Computed values

| compound | system | method | molar reaction entropy ΔrS at T = 298 K and p = 1 bar [J/(mol K)] | ZPE contribution to the enthalpy of reaction [kJ mol⁻¹] |
|---|---|---|---|---|
| the gas-phase reaction Hf(MeCp)2(CH3)2 + Si(NH2)4 → Hf(MeCp)2(CH3)(NH2) + Si(CH3)(NH2)3 | second reactant: a molecular model of an amino group; surface modeled: silicon nitride | ωB97X-D3(BJ) | 26.1 | -0.5 |